DFT results

[r2SCAN+rVV10//rev-vdW-DF2] Cl-covered (3.0 atoms/nm²), Al/Rh-terminated RhAl(110) surface with one F adatom added, surface cell area 1.01 nm² (remark: the same calculation in rev-vdW-DF2 missed its lab check on clean surfaces): adsorption energy (negative if bound) = -4.82 eV, change in adsorption energy from the clean surface (positive if weaker) = -0.26 eV
[RPBE-D3//r2SCAN+rVV10] O₂ on α-quartz SiO₂(101̄0) bearing 7.6 vicinal silanols per nm², associative (non-dissociative) adsorption at 0.76 nm⁻² (remark: the same calculation in r2SCAN+rVV10 missed its lab check): adsorption energy (negative if bound) = -0.09 eV